{"formula": "gas-phase reaction Al(SiH3)Cl2 → Al(SiH3)Cl + Cl", "xc": "a collision-limit estimate on PBE0-D3(BJ)", "remark": "not checked against measurements", "log10 of an upper bound on the high-pressure rate constant in s⁻¹ at 200 °C": -35.1, "log10 of an upper bound on the high-pressure rate constant in s⁻¹ at 300 °C": -26.0, "log10 of an upper bound on the high-pressure rate constant in s⁻¹ at 400 °C": -19.6}
{"formula": "the gas-phase reaction Sr(C5Me5)2 → Sr(C5Me5) + C5Me5", "xc": "a collision-limit estimate on ωB97M(2)//PBE0-D3(BJ)", "remark": "not checked against measurements", "log10 of an upper bound on the high-pressure rate constant in s⁻¹ at 200 °C": -16.8, "log10 of an upper bound on the high-pressure rate constant in s⁻¹ at 300 °C": -10.5, "log10 of an upper bound on the high-pressure rate constant in s⁻¹ at 400 °C": -6.1}
{"formula": "the gas-phase reaction ZnMe(OAc) → ZnMe + OAc", "xc": "a collision-limit estimate on CCSD(T)//PBE0-D3(BJ)", "remark": "not checked against measurements; the program warned about an electronic state", "log10 of an upper bound on the high-pressure rate constant in s⁻¹ at 200 °C": -33.1, "log10 of an upper bound on the high-pressure rate constant in s⁻¹ at 300 °C": -24.2, "log10 of an upper bound on the high-pressure rate constant in s⁻¹ at 400 °C": -17.9}
{"formula": "gas-phase reaction Pd(PF3)4 → Pd(PF3)3 + PF3", "xc": "a collision-limit estimate on PBE0-D3(BJ)", "remark": "not checked against measurements", "log10 of an upper bound on the high-pressure rate constant in s⁻¹ at 200 °C": 10.3, "log10 of an upper bound on the high-pressure rate constant in s⁻¹ at 300 °C": 12.0}